HSE gives cubic perovskite KMgF₃ (shear strain of +3.38% between the [001] and [110] directions) a theoretical band gap of 9.45 eV.
HSE predicts that RuAlCl₆ (R3̄m) ([0001] axis strained uniaxially by -2%) (remark: not the ground state) has a theoretical band gap of 2.19 eV.
PBEsol+DMFT gives NiAs-type TiS (shear strain of +4.5% between the [112̄0] and [11̄00] directions) a theoretical band gap of 0.00 eV.
rMS-RPBEl gives SnPb₃Se₂Te₂ (Fmm2) (remark: doubtful: the gap is so narrow that the bands may be crossed or inverted) a theoretical band gap of 0.14 eV.
r²SCAN gives RbLiWO₄ (I4̄) (with the lattice vectors of CsLiWO₄) a theoretical band gap of 5.15 eV.
HSE gives Ba₂GeTe₄ (P2₁/m) a theoretical band gap of 1.24 eV.
GGA-PBEsol gives Ba2SeTe (P4/mmm) a theoretical band gap of 1.58 eV.
r²SCAN+D3(BJ) gives Ga₄Se₃S (P6₃mc) a theoretical band gap of 1.57 eV.
TPSS gives antiperovskite Fe₃PtN a theoretical band gap of 0.00 eV.
HSE predicts that NaLiTeO₄ (I4̄) ([110] axis strained uniaxially by +2.4%) has a theoretical band gap of 4.81 eV.
WC gives RbKCa₂As₂ (P4mm) (with the lattice vectors of RbKCa₂P₂) a theoretical band gap of 1.54 eV.
GW (G0W0@PBE) predicts that cubic TiAl₃ has a theoretical band gap of 0.00 eV. As measured, TiAl3 (phase not stated) has a band gap of 0 eV (metallic, no gap).
HSE predicts that CdZnTe₂ (Pmc2₁) (shear strain of +4.5% between the [100] and [001] directions) has a theoretical band gap of 1.76 eV.
r²SCAN predicts that Tl₂CdZnF₆ (P4/mmm) has a theoretical band gap of 4.24 eV.
DD-PBE0 predicts that Al₂PAs (P3m1) (at 0.5 GPa) has a theoretical band gap of 2.32 eV.
LDA predicts that SrBi2HfO6 (R3) has a theoretical band gap of 3.13 eV.